Calculated properties

Task: estimate the r2SCAN+SOC result for SnSi2 in Imma, No. 74 (remark: doubtful: it includes the strain energy of another functional's geometry).
Answer: formation energy 0.45 eV/atom